formula, symmetry, case, method, remark, result
Sr₂MoNbO₆ (strontium molybdenum niobium oxide), No. 123, -, DFT-PBE, -, density of states within about 0.2 eV of the Fermi level 0.228 states/eV per atom
titanium monosilicide, No. 65, pressurized to 7.5 GPa, DFT (LDA), -, density of states within about 0.2 eV of the Fermi level 0.481 states/eV per atom
molybdenum diphosphide, No. 36, -, DFT (LDA), -, density of states within about 0.2 eV of the Fermi level 0.164 states/eV per atom
NiAs-type titanium arsenide, -, -, rVV10, -, density of states within about 0.2 eV of the Fermi level 0.860 states/eV per atom; mean Fermi velocity 2.549 10⁵ m/s
Ag2H, P-3m1, -, DFT (LDA), -, density of states within about 0.2 eV of the Fermi level 0.138 states/eV per atom
tungsten ditelluride, -, "two-dimensional structure, uniaxial strain ε_yy = +3%, y in-plane and ⊥ shortest lattice vector", DFT-PBE, -, density of states within about 0.2 eV of the Fermi level 0.225 states/eV per atom
CoOPdS, No. 160, "(112̄0) biaxial strain, ε = +1%", DFT-PBE, doubtful, density of states within about 0.2 eV of the Fermi level 0.419 states/eV per atom
MoFeAl₆ intermetallic, No. 12, "(100) biaxial strain, ε = +1.2%", DFT-PBEsol, -, "density of states within about 0.2 eV of the Fermi level 0.537 states/eV per atom; energy relative to the unstrained cell 3.485 meV/atom; mean in-plane stress, positive in tension 3.308 GPa"
ReS₂Te₂W, No. 187, -, rev-vdW-DF2, -, density of states within about 0.2 eV of the Fermi level 0.434 states/eV per atom
As₂Mg₃O₂Sn₂, No. 139, -, DFT-PBEsol, -, density of states within about 0.2 eV of the Fermi level 0.055 states/eV per atom
L11 CuNi, -, "(0001) biaxial strain, ε = -2.4%", DFT-PBEsol, doubtful, density of states within about 0.2 eV of the Fermi level 0.792 states/eV per atom
CGe₂Si₂Ta, No. 156, -, DFT-PBEsol, -, density of states within about 0.2 eV of the Fermi level 0.476 states/eV per atom